{"formula": "a single Cu adatom on Cu(100) with Ir in a quarter of its top layer", "xc": "DFT-PBEsol", "remark": "not checked against measurements; the adatom is partly embedded, or the surface buckles under it; probably depends on the cell's size; the added element's arrangement is assumed", "exchange-mechanism migration barrier of the adatom at the surface [eV]": 0.758}